[r2SCAN+rVV10] Mo5O14Cl2 (Pc): B0 = 24 GPa
[DFT-r2SCAN] CrReB (Ima2): B0 = 285 GPa